Computed values

According to GGA-PBEsol, cubic B4AsP3 (space group P-43m) (remark: doubtful) has a one-third of the trace of the high-frequency dielectric tensor of 9.541 and a zero-frequency electronic refractive index (directional average) of 3.089.

According to r²SCAN, tetragonal ordered Cs0.25K0.25Rb0.5MgBi (space group I4mm) (on the lattice of CsKRb2Mg4Sb4) (remark: doubtful) has a one-third of the trace of the high-frequency dielectric tensor of 7.859 and a zero-frequency electronic refractive index (directional average) of 2.803.

According to GGA-PBEsol, monoclinic SrHfNbVO8 (space group Cm) has a one-third of the trace of the high-frequency dielectric tensor of 3.748 and a zero-frequency electronic refractive index (directional average) of 1.936.

At the GGA-PBEsol level, monoclinic Y2Si2Se7 (space group C2/m) (remark: doubtful) shows a one-third of the trace of the high-frequency dielectric tensor of 8.734 and a zero-frequency electronic refractive index (directional average) of 2.955.